Calculated properties

Crystal & Symmetry & System & measured & Theory & Remark & Result \\
\hline
Zr₄Cu₃ & I4/mmm & - & - & EAM (force field) & - & minimum optical phonon frequency ω_min at the Γ point (imaginary modes negative) 73.13 cm⁻¹ \\
NaAu₃MnTe₄ & P4̄3m & - & - & SevenNet-0 (machine-learned potential) & without LO-TO splitting & highest phonon wavenumber at q = 0 (without LO–TO splitting) 166 cm⁻¹ \\
MgSc₂Ir & P4/mmm & +1% biaxial strain in the (110) plane, other dimensions held & - & LDA (VWN) & - & calculated energy gap 0.00 eV \\
CdPb₄Se₅ & I4/mmm & +1% biaxial strain in the (110) plane & - & DFT (PBEsol) & doubtful: the gap is so narrow that the bands may be inverted & m_h* (harmonic average over directions) 0.203 mₑ \\
EuSe₂ (europium diselenide) & P4/nmm & - & - & DFT (PBEsol) & - & lattice parameter along the a axis 4.027 Å; lattice constant c 8.581 Å; mass density 7.394 g/cm³; mean NN distance 2.902 Å; smallest separation between any europium atom and another atom 2.929 Å \\
Pb3Sn2O7 & R-3c & - & - & DFT (PBEsol) & - & atomic volume 22.2 Å³/atom \\
ZrCo5Al2 & R-3m & on the lattice of VCo5Al2 & - & DFT (r2SCAN) & doubtful & electronic DOS in a window of about ±0.2 eV centered on the Fermi energy 0.487 states/eV per atom; spin polarization around the Fermi energy -24.17 %; largest atomic spin magnetic moment 2.124 μ_B \\
In₅GaSb₅As & P3m1 & +1.5% biaxial strain in the (0001) plane & - & hybrid DFT (HSE06) & - & calculated energy gap 0.16 eV \\
Mn₂B (dimanganese boride) & Fddd & +1.2% shear strain between [001] and [100] & unstrained Mn2B (phase not stated): band gap 0 eV (a metal, no gap) & DFT (r2SCAN) & - & calculated energy gap 0.00 eV \\
Ba₅Ga₅Ge & P6̄m2 & - & - & PET-OMAD-S (machine-learned potential) & - & minimum optical phonon frequency ω_min at the Γ point (imaginary modes negative) 42.53 cm⁻¹ \\
Fe₄Pd₃Ni & I4/mmm & +1.6% biaxial strain in the (001) plane & - & DFT (PBEsol) & - & lattice parameter along the a axis 3.759 Å; lattice constant c 14.51 Å; mass density 9.745 g/cm³; mean NN distance 2.595 Å; smallest first-neighbour distance of palladium 2.578 Å; longest Pd bond length in the first coordination shell 2.658 Å \\
Ba₂Na₄Sn₂SeS₅Te₂ & Cm & - & - & DFT (PBEsol) & - & conduction-band effective mass 0.74 mₑ \\